Calculations on Na$_4$TiO$_4$ (No. 63) with HSE06 yield a calculated direct band gap of 4.92 eV.
With HSE06, we obtain for NbS$_2$ICl (No. 8) a calculated direct band gap of 2.38 eV.
With HSE06, we obtain for Li$_4$MgP$_2$ (No. 166) a calculated direct band gap of 2.08 eV and a theoretical density of 1.83 g/cm3.
Calculations on InGaTeO$_6$ (No. 149) with HSE06 yield a calculated direct band gap of 2.15 eV and a theoretical density of 6.95 g/cm3.